formula	symmetry	theory	result
ordered Hf0.75Ti0.25Ir	Imm2	PET-OMat-S (machine-learned potential)	formation energy -0.89 eV/atom
Li2CdSiTe4	I-42m	PBEsol	lowest optical phonon at the zone centre (negative if imaginary) 37.78 cm⁻¹